Sr₂Bi₂O₇ (space group Imma) by r2SCAN => volume 15 A^3/atom